GeO2 in C2/m, (001) surface, 10.6 Å film; r2SCAN; ionization potential: 8.7 eV
SiP (silicon phosphide), 2D sheet; TASK; ionization potential: 6.0 eV
Cs2CeI6 in Fm-3m, (111) surface, 20.3 Å film; PBEsol; ionization potential: 5.8 eV
MnTeMoO₆, neutral Mo vacancy in a sheet, supercell of 36 atoms; PBEsol (remark: doubtful); ionization potential: 5.3 eV
CdAg₂SiTe₄ in No. 121, (1 0 0) surface plane, 12.5-Å-thick slab; HSE06; ionization potential: 5.9 eV
Ga₄Te₂SeS, neutral Ga vacancy (site 5 of 8) in a sheet, supercell of 32 atoms; r2SCAN (remark: doubtful); ionization potential: 5.5 eV
YH₂Cl in No. 191, (112̄0) surface plane, 11.4-Å-thick slab; PBEsol; ionization potential: 4.7 eV
BaAuSbTe3 in P21/m, (010) surface, 4.4 Å film; HSE06; ionization potential: 4.9 eV
TaTiScO₆ in No. 102, (1 0 0) surface plane, 4.7-Å-thick slab; PBEsol; ionization potential: 7.9 eV
In₅As₂Sb₃ in No. 8, (0 1 0) surface plane, 6.7-Å-thick slab; PBEsol; ionization potential: 4.7 eV
NbRuO₄ in No. 113, (1 0 0) surface plane, 9.6-Å-thick slab; r2SCAN+D3(BJ)-ATM; ionization potential: 6.3 eV
BiScTe₃ in No. 160, 2D sheet, 2 ML; HSE06+D3 (remark: doubtful); ionization potential: 6.3 eV